Computed values

## NaAlSi [P4/nmm]
LDA results
formation energy from the elements: -0.09 eV/atom

## Al₂SiSe [I4̄2d]
MS-PBEl results
remark: doubtful: it includes the strain energy of another functional's geometry
formation energy from the elements: -0.32 eV/atom

## AuCu5 [Cmmm]
LDA results
remark: doubtful: it includes the strain energy of another functional's geometry
formation energy from the elements: 0.01 eV/atom

## Ta₂Nb₂V₃C₇ [R3̄m]
PET-OMat-S (machine-learned potential) results
formation energy from the elements: -0.50 eV/atom